r²SCAN predicts that SnPbTe₂ [Pmmn, No. 59] has a volume of 34 Å³/atom.